HfGdN2 (R-3m) by r2SCAN → magnitude of the Gd spin magnetic moment with spin-orbit coupling 6.88 Bohr magnetons
Pd4RhY5 (P4/mmm) by r2SCAN → CIE L* 75, a* 3, CIELAB yellow-blue coordinate b* 14, colour coordinate C* (CIELAB) 15
CuPd6Sr2Si (C2/m) by r2SCAN → Pd–Si nearest-neighbor distance 2.35 Å, Pd–Cu nearest-neighbor distance 2.54 Å, Sr–Pd nearest-neighbor distance 3.12 Å
YCe2Na3S6 (C2/m) by r2SCAN → local magnetic moment on Ce 0.99 Bohr magnetons
TiAl3-type InPd3 by r2SCAN → resistivity × MFP, worst axis 13.0 ×10⁻¹⁶ Ω m²
Ga4Cu3La2Ge (P-4m2) by r2SCAN → PDOS(E_F) of lanthanum 5d orbitals per eV per atom of La 0.65, PDOS(E_F) of lanthanum 4f orbitals per eV per atom of La 0.078, PDOS(E_F) of copper 3d orbitals per eV per atom of Cu 0.11, PDOS(E_F) of gallium 4s orbitals per eV per atom of Ga 0.035, PDOS(E_F) of gallium 4p orbitals per eV per atom of Ga 0.31, PDOS(E_F) of germanium 4s orbitals per eV per atom of Ge 0.031
GeSe2F5 (C2/m) by r2SCAN+rVV10 → Ge–F nearest-neighbor distance 1.75 Å, nearest-neighbour Se–Se distance 2.38 Å
C14 Be2V (P6_3/mmc) by r2SCAN → EFG V_zz (V) -1.94 ×10²¹ V/m², η_Q(V) 0.00, magnitude of C_Q(V) 2.44 MHz, highest V NQR frequency 0.524 MHz